DFT results

Within rev-vdW-DF2//r2SCAN+rVV10, the reaction O-H* + ScCp3 → O-Sc(C5H5)2* + CpH (first ligand exchange) on α-cristobalite SiO2(101) at a hydroxyl coverage of 4.9 nm⁻² (one OH per silanol Si) (1.63 nm² cell) (remark: not checked against measurements; a ligand has slipped in that state) is found to have an E_ads before reaction (negative = bound) of -1.10 eV.